Simulation summary

Crystal & Space group & Method & Enthalpy of formation [eV atom⁻¹] \\
\hline
hexagonal UPdSn & P6/mmm & optB86b-vdW & -0.2 \\